Simulation summary

With CCSD(T)//ωB97X-D3(BJ), we obtain for the gas-phase dissociative electron attachment e⁻ + AlH(OMe)2 → AlH(OMe) + OCH3⁻ (remark: not checked against measurements) a thermodynamic threshold (T = 0 K) of 3.46 eV. Calculations on Mo_Ti in a-Ti$_{47}$N$_{33}$O$_{20}$ (mean over sites) with r²SCAN (remark: not checked against measurements; a learned potential made the glass; the electronic state varies in some hops; sites were chosen for an easy hop of the host's atom) yield a vacancy-mediated migration barrier into an adjacent Ti vacancy of 1.50 eV and a vacancy-hop activation energy relative to Ti self-diffusion (migration barrier difference minus binding energy) of 0.75 eV. Calculations on F on O's site next to a vacancy of O in α-quartz SiO2 (P3221) (charge 0, spin 1/2, about C1 symmetry) with DD-PBE0 on HSE06 geometries yield a total spin-up minus spin-down population of the F atoms of 0.01 electrons, a total spin-up minus spin-down population of the O atoms of 0.26 electrons and a total spin-up minus spin-down population of the Si atoms of 0.73 electrons. Calculations on the breakdown of the acetylacetonate complex Al(CH$_3$CH(CH$_2$)CH$_3$)2(acac) into Al(CH$_3$CH(CH$_2$)CH$_3$)(acac) and CH$_3$CH(CH$_2$)CH$_3$ (all adsorbed) on the aluminum/nickel-terminated (110) face of NiAl (acac: acetylacetonate) with harmonic transition-state theory on RPBE//rev-vdW-DF2 (remark: the reactant is unbound in this method, so this means little) yield a log10 of the forward rate constant in s⁻¹ at 200 °C of 6.7, a log10 of the forward rate constant in s⁻¹ at 300 °C of 7.9 and a log10 of the forward rate constant in s⁻¹ at 400 °C of 8.8. With harmonic transition-state theory on RPBE//rev-vdW-DF2, we obtain for the decomposition of chemisorbed or physisorbed TiH(NH$_2$)F to surface-bound TiH(NH$_2$) and F on N/Ti-terminated TiN(100) a log10 of the forward rate constant in s⁻¹ at 200 °C of -3.9, a log10 of the forward rate constant in s⁻¹ at 300 °C of -1.0, a log10 of the forward rate constant in s⁻¹ at 400 °C of 1.0 and a log10 k$_b$ (s⁻¹ per site, unit coverages) at 300 °C of 6.8. With LC-ωPBE-D3(BJ)/SMD//B3LYP-D4, we obtain for the aqueous reaction Br2 + InCl2(PH2)(H2O) → PH2Br + InBrCl2(H2O) (undissociated molecules at 1 mol/L in pure water, no explicit solvent) (remark: checked against only a few measurements) a reaction free energy at 25 °C of -183.1 kJ mol⁻¹. Calculations on wurtzite Al0.75Sc0.25N with Lu on 12.5% of the cation sites (stress-free, one quasi-random Al30Sc12Lu6N48 cell) with r2SCAN+rVV10 yield a V/N$_{cation}$ of 23.72 Å^3, a unit-cell c/a ratio of 1.513 and an average internal cell parameter u, in units of c of 0.3991. Calculations on aqueous [Ga(C2H7NO)(C2H8NO)(OH)(H2O)2]³⁺ (octahedral, singlet, ligand bound by 2 alcohol OH and 1 amine N, protonated at amine N and coordinated alcohol O ×2; ligand, in any protonation state: ethanolamine) with ωB97M-V/SMD//B3LYP-D4 with no outer waters yield an intrinsic atomic orbital partial charge on gallium of 1.31 e, a C$_2$H$_7$NO ligand group charge from intrinsic atomic orbital analysis of 0.57 e, a C$_2$H$_8$NO ligand group charge from intrinsic atomic orbital analysis of 1.13 e, a mean net charge per inner-sphere water molecule in the intrinsic atomic orbital basis of 0.23 e, a q$_{IAO}$(OH ligand) of -0.47 e and an IAO partial charge of the most positively charged hydrogen atom of 0.452 e.